DFT results

Calculations on the neutral F vacancy (site 1 of 4) in Mg3NiF8 (P2/m) (supercell size: 24 atoms, reference: pure elements) with DFT-PBEsol yield a formation energy of 6.31 eV.